corundum-type vanadium(III) oxide [R-3c] was studied in OFR2, where its magnetic moment equals 0.80 μB/atom. MnCr4Ir4 [Imm2] was studied in GGA-PBEsol (remark: not the ground state), where its magnetic moment equals 0.12 μB/atom. rhombohedral Al₆PtCo [R3m] (at the lattice parameters of CoNiAl₆) was studied in r²SCAN, where its magnetic moment equals 0.17 μB/atom. Within HSE, orthorhombic Cu₄LiCo₇ [Pmm2] is found to have a magnetic moment of 1.08 μB/atom.